{"formula": "TS1 (aqueous Si–Ge cleavage by HF2⁻, SiH2(GeH3)-GeH3 cluster model of SiGe)", "case": "4 further explicit waters, etchant at 1 mol/L, associative path; at this point: Si-F forms and 2 H transfers", "xc": "ωB97M-V/SMD//B3LYP-D4", "WBI(Si–Ge_leaving)": 0.87, "IAO net charge q(Si) of the central atom [e]": 0.47, "IAO partial charge of the leaving germanium atom [e]": 0.09, "Wiberg bond index of the forming Si–F bond": 0.17}
{"formula": "the second transition state in the aqueous oxidation of the Si-Ge bond of SiH2(GeH3)-GeH3 (a cluster model of SiGe) by HO2⁻", "case": "1 further explicit water, etchant at 1 mol/L, multistep oxidation; at this point: Ge-O forms, Si-Ge breaks and O-O breaks", "xc": "ωB97M-V/SMD//B3LYP-D4", "WBI(Si–Ge_leaving)": 0.57, "IAO net charge q(Si) of the central atom [e]": 0.66, "IAO partial charge of the leaving germanium atom [e]": 0.06}
{"formula": "third transition state in the aqueous cleavage of the Si-Ge bond of SiH-Ge at a corner of a ten-atom cage cut from silicon and capped with H, as on a (111) face, with Si elsewhere (a cluster model of SiGe) by HF", "case": "3 further explicit waters, etchant at 1 mol/L, associative path; at this point: H transfer", "xc": "ωB97M-V/SMD//B3LYP-D4", "WBI(Si–Ge_leaving)": 0.05, "IAO net charge q(Si) of the central atom [e]": 0.71, "IAO partial charge of the leaving germanium atom [e]": -0.11}
{"formula": "the first intermediate in the aqueous cleavage of the Si-Ge bond of SiH-Ge at a corner of a ten-atom cage cut from silicon and capped with H, as on a (111) face, with Si elsewhere (a cluster model of SiGe) by HF", "case": "3 further explicit waters, etchant at 1 mol/L, associative path; at this point: adduct", "xc": "ωB97M-V/SMD//B3LYP-D4", "WBI(Si–Ge_leaving)": 0.68, "IAO net charge q(Si) of the central atom [e]": 0.46, "IAO partial charge of the leaving germanium atom [e]": -0.13, "Wiberg index of the Si–F bond just formed": 0.31}
{"formula": "second transition state in the aqueous oxidation of the Si-Ge bond of SiH(GeH3)2-GeH3 (a cluster model of SiGe) by H2O2 with NH3", "case": "3 further explicit waters, etchant at 1 mol/L, its parts already together, multistep oxidation; at this point: Ge-O forms, Si-Ge breaks and O-O breaks", "xc": "ωB97M-V/SMD//B3LYP-D4", "WBI(Si–Ge_leaving)": 0.67, "IAO net charge q(Si) of the central atom [e]": 0.51, "IAO partial charge of the leaving germanium atom [e]": 0.14}